C2H4(ads) on PtSi(011) (b < a < c setting) with outermost Si layer was studied in detailed balance with unit sticking on RPBE//rev-vdW-DF2 (remark: the same calculation in rev-vdW-DF2 missed its lab check on binding energies), where its log10 of the desorption rate constant in s⁻¹ (200 °C) equals 3.8, its log10 of the desorption rate constant in s⁻¹ (300 °C) equals 6.1 and its log10 of the desorption rate constant in s⁻¹ (400 °C) equals 7.7.